Simulation summary

trigonal Ni2Al3 in P-3m1, N at a vacancy of Ni near Ni on Al's site, replacing a single Al atom at Wyckoff position 2d by PBEsol (remark: not checked against measurements) → formation energy relative to that of interstitial N next to a vacancy of Al, vacancy on the 2d Al site -0.70 eV